First-principles data

Within r2SCAN meta-GGA, GeIr2O6 (No. 58) is found to have an energy of formation of -1.2 eV per atom.
Within r2SCAN+rVV10, Ba2KNaS3 (No. 160) is found to have an energy of formation of -1.9 eV per atom.
HfSi6 (Cmcm) was studied in r2SCAN meta-GGA, where its energy of formation equals -0.1 eV per atom.
Within r2SCAN meta-GGA, DyVO4 (dysprosium vanadate) (No. 88) is found to have an energy of formation of -3.3 eV per atom.
VF3 (vanadium(III) fluoride) (No. 167) was studied in r2SCAN+U+rVV10, where its energy of formation equals -3.2 eV per atom. In experiments on VF3 (R-3c), the formation enthalpy is -1297 kJ/mol (298.15 K).
Ge3Nb4 (No. 23) was studied in r2SCAN meta-GGA, where its energy of formation equals -0.5 eV per atom.
MnVSe3F (P1) was studied in r2SCAN+rVV10, where its energy of formation equals -1.3 eV per atom.
Within r2SCAN meta-GGA, CaHg2Cl6 (P-31m) is found to have an energy of formation of -1.4 eV per atom.